[PBE] AlGeNi in F-43m, No. 216: net magnetic moment μ = 0.00 μ_B/atom
[r²SCAN] CoHf2Ni in Fm-3m, No. 225: max. atomic moment = 1.39 Bohr magnetons, magnetisation μ_0M = 0.08 T, magnitude of the spin polarization at the Fermi level = 6 %, magnetic energy difference ΔE = E_other − E_FM (lowest-energy other order) = 29 meV per magnetic atom
[LDA] As3CsF10 in Cm, No. 8, compare: mixture: volume in the local-density approximation = 17.35 Å^3/atom, LDA formation energy = -2.401 eV atom⁻¹
[HSE06] Ag2KO4P in I-42m, No. 121: calculated smallest valence-to-conduction band separation at the same k-point = 3.58 eV